DFT results

β-Ga2O3 in C2/m, Co on Ga's site, on the Ga site with 6 O neighbours at a mean 2.00 Å, net spin 2 μB at charge 0 and 3 μB at charge -1, in a metastable form at charge 0
functional: DD-r2SCAN
remark: a lower electronic state was found; such values missed their lab check
PL band width W(0 K) for electron capture by the 0 state: 0.64 eV

Mo3Si in Pm-3n, interstitial Cl, most stable site, Cl taken from Cl2 gas
functional: r2SCAN+rVV10 on rescaled r2SCAN geometries
remark: not checked against measurements
solution energy without ZPE correction: 7.51 eV
solution energy with zero-point vibrational energy (ZPVE) evaluated at the r2SCAN level: 7.57 eV

amorphous indium gallium zinc oxide with an atomic ratio of In:Ga:Zn = 1:1:2, H atom (neighbours Zn at 1.62 Å (which has 3 O), Zn at 1.66 Å (3 O), In at 2.37 Å (4 O); nearest O at 2.86 and 2.90 Å) at an O vacancy holding one H (charge -1; as H on metal; the missing O was bonded to 1 In, 1 Ga and 2 Zn; nearest metals In at 2.0 Å, Zn at 2.0 Å, Zn at 2.1 Å, Ga at 2.2 Å and Zn at 3.4 Å)
functional: HSE06 on r2SCAN geometries
remark: such values missed their lab check, which had only other elements; a learned potential made the glass; metals trap two of the electrons, and in HSE06 such forms are almost never as stable as charge +1; the sign means little, as η is near 1
²H quadrupole coupling constant C_Q: 0.057 MHz
asymmetry η_Q of the quadrupole coupling tensor: 0.96

GaN(10-10) with one OH on each surface Ga atom and one H on each surface N atom, C atom (in C8H25HfN4; bonded to 3 H and N; one of 8 alike) of reacted Hf(NMe2)4 (split into C6H18HfN3 (on O) and C2H7N (with H from the slab, with no bond to the surface)), 1.01 nm⁻² coverage
functional: PBEsol ΔSCF on r2SCAN+rVV10 geometries
remark: its lab check passed, but had no case like this; other products may be lower
C 1s BE (vs. E_vac of the adsorbate-free surface, one-point calibration to experiment): 289.90 eV

amorphous InGaZnO4 with a surface OH density of 6.9 nm⁻², band of the antisymmetric deformation of CH3 bonded to Sn (4 modes per cell) at the reacting site after the step O-SnMe3* + H2O → O-SnMe2(OH)* + CH4 (earlier: SnMe4 binds at O-H and loses Me as CH4), in-plane cell area of 1.2 nm²
functional: r2SCAN+rVV10
remark: not checked against measurements; one small patch, and a learned potential made the glass; the product may have lower forms
infrared intensity per cell for polarization perpendicular to the surface: 2.8 km/mol

SiO2, recoiling Si atom, α-quartz structure, bonded to 4 O, 180-atom cell at 0 K, kicked about 3° off [11-20], 56° from pointing at a bonded neighbour, on a line that passes 0.3 Å from the Si atom 4.9 Å ahead, one trajectory after a recoil of 35.7 eV
functional: HSE06 on r2SCAN geometries
remark: not checked against measurements
excess potential energy ΔE_pot over the pristine lattice at the trajectory's highest-energy snapshot: 29.26 eV

gas-phase protolysis SiH(CH3)3 + CH3C(O)OH → Si(CH3)3(OC(CH3)(O)) + H2
functional: ωB97M-V//ωB97X-D3(BJ)
H(products) − H(reactants) at 298 K: -98.4 kJ/mol
molar Gibbs energy change on reaction at 100 °C and a pressure of 1 bar: -81.3 kJ/mol
molar Gibbs energy change on reaction at 200 °C and a pressure of 1 bar: -76.7 kJ/mol
molar Gibbs energy change on reaction at 300 °C and a pressure of 1 bar: -72.4 kJ/mol
molar Gibbs energy change on reaction at 400 °C and a pressure of 1 bar: -68.2 kJ/mol

GaS monolayer on a polar CuGaP2Se6 monolayer, √3×√3 supercell stacked on 1×1 with a 30° rotation, lattice mismatch taken up by the polar layer, whose dipole points towards the GaS on its side with Cu
functional: optB86b-vdW
remark: not checked against measurements; the polarity is only the starting one, as the polar layer doesn't keep both; sensitive to the choice of valence shells
interlayer cohesive energy: 20.43 meV Å⁻²
vertical separation between the closest atomic planes of neighboring layers: 3.180 Å